Computed values

HSE06 predicts that a substitutional Pt impurity at the Si site (PtSi) in quartz (silica) (space group P3221) has a 300 K emission peak width (FWHM) for capture of a CBM electron by the 0 charge state of 0.79 eV.
r²SCAN+rVV10 gives the reaction Ru(chd)(CO)3 → C9H7O3Ru* + H* (by C-H scission; Ru(chd)(CO)3 = tricarbonyl(1,3-cyclohexadiene)ruthenium) at a full inhibitor layer of (dimethylamino)trimethylsilane (bound by SiMe3(NMe2) → SiC5H14N* + ½ H2; 1.9 per nm²) on clean (0001) surface of ruthenium (1.57 nm² cell) (remark: the inhibitors move aside, over an unknown barrier) a r‡(C–H) for the reacting atoms of 1.24 Å, a r‡(H–Ru) for the reacting atoms of 1.74 Å and a r‡(C–Ru) for the reacting atoms of 2.25 Å.
rev-vdW-DF2 gives an adlayer of MoCp on Mo(321) (1.67 nm² cell) (remark: a forced packing, past saturation) a work function of the adsorbate-covered surface at 4.8 per nm² of 3.67 eV and a mean net charge per adsorbate from Bader analysis, coverage 4.8 per nm² of -0.23 e.
r2SCAN predicts that a substitutional In impurity at the Y site (InY) in C-type yttrium oxide (on the 8a site with 6 O neighbours at a mean 2.28 Å) has a closest indium–oxygen distance, charge state 0 of 2.23 Å, an off-centre displacement of the In atom at charge 0 of 0.00 Å, a closest indium–oxygen distance, charge state -2 of 2.60 Å and an off-centre displacement of the In atom at charge -2 of 0.31 Å.